DFT results

| Crystal | Symmetry | System | Functional | Remark | net spin moment [μ_B/atom] |
|---|---|---|---|---|---|
| La2FeAlO6 | Fm-3m, no. 225 | - | hybrid DFT (HSE06) | - | 0.50 |
| Mn2AsPSe6 | - | freestanding sheet, keeping the Mn2AsPS6 lattice | r2SCAN+rVV10 | doubtful: a control may not isolate what it is meant to, or may not be quite as described | 0.72 |
| ZrCrMnOs | I-4m2, no. 119 | keeping the ZrMoMnOs lattice | DFT-PBE | - | 0.00 |
| Fe5NiSnGe | Amm2 | - | BLYP | - | 1.48 |
| Hf3V2Te10 | P-3m1, no. 164 | - | DFT (LDA) | - | 0.15 |
| Co2NiCu | R3m, no. 160 | +1.6% equibiaxial strain in (10-10) | DFT (r2SCAN) | - | 1.05 |
| Co3Cu2 | P3m1, no. 156 | +2% equibiaxial strain in (0001) | AM05 | - | 1.01 |
| CoFe2Ni | P4mm | - | DFT-PBEsol | - | 1.83 |